With r²SCAN+U, we obtain for orthorhombic BaNiO2 [I2_12_12_1] an enthalpy of formation of -1.84 eV atom⁻¹.
With r²SCAN+rVV10, we obtain for rhombohedral Ra2MgMoO6 [R-3m] an enthalpy of formation of -2.83 eV atom⁻¹.
With r²SCAN, we obtain for orthorhombic UFeSi2 [Pbcm] an enthalpy of formation of -0.44 eV atom⁻¹.
With PBE+U, we obtain for monoclinic CoCrO(AsO4) [C2/c] an enthalpy of formation of -1.73 eV atom⁻¹.